{"formula": "the reaction Rh(hfac)(CO)2* → Rh(CO)2* + hfac* on Rh(100)", "case": "hfac: hexafluoroacetylacetonate", "xc": "r2SCAN+rVV10//rev-vdW-DF2", "remark": "the same calculation in rev-vdW-DF2 missed its lab check; the saddle has no imaginary mode on a rigid slab; the barrier may be too low, as DFT didn't follow the whole path", "Ea from the adsorbed reactant [eV]": 0.93, "apparent activation energy relative to the gas-phase reactant [eV]": -4.27}
{"formula": "the reaction BH3* → BH2* + H* on Mo(321) precovered with 3.6 N(CH3)2 per nm²", "case": "1.11 nm² cell", "xc": "rev-vdW-DF2", "remark": "this method missed its lab check on clean surfaces' barriers", "Ea from the adsorbed reactant [eV]": 0.01, "TS energy shift, covered minus clean surface, gas-referenced [eV]": 0.19}